Simulation summary

We ran GGA-PBEsol on beta-silicon nitride in P63/m (-1.5% [11-20] uniaxial strain) and found that its calculated band gap is 4.11 eV. In the lab, unstrained Si3N4 (amorphous) shows a band gap of 5.0 eV (298 K). We ran vdW-DF3-opt2 on the Hf-Li-Ga compound Hf2LiGa in Fm-3m and found that its calculated band gap is 0.00 eV. We ran optB88-vdW on Ta2NbSi (tantalum niobium silicide) in Ama2 and found that its calculated band gap is 0.00 eV. We ran HSE03 on the Sr-Pd-Ag compound Sr2Pd2Ag in Immm (+0.75% shear, axes [010] and [100]) and found that its calculated band gap is 0.00 eV. We ran HSE on Tl4IrO4 (thallium iridium oxide) in C2/m (remark: doubtful) and found that its calculated band gap is 0.76 eV. We ran HSE on the In-Sn compound InSn in P4/mmm (-1% [100] uniaxial strain) and found that its calculated band gap is 0.00 eV. In the lab, unstrained InSn (phase not stated) shows a band gap of 0 eV (a metal, no gap). We ran HSE on Ga5C3N in P63mc and found that its calculated band gap is 1.30 eV. When scheelite-type barium tungstate (biaxial ε_∥ = -2%, (001) plane) is calculated with GW (G₀W₀@HSE06), the calculated band gap is 7.57 eV. When Sn2PbSiO8 in C2/m is calculated with HSE12s, the calculated band gap is 2.31 eV. We ran MS2 on Rb3ClBr2 in P-3m1 (at the lattice parameters of Cs3ClBr2) and found that its calculated band gap is 4.57 eV. We ran rev-vdW-DF2 on the Ti-Ta-Au compound TiTaAu in P4/nmm and found that its calculated band gap is 0.00 eV. We ran DD-r²SCANH on Pb2HgO2Cl2 in C2/m and found that its calculated band gap is 4.10 eV.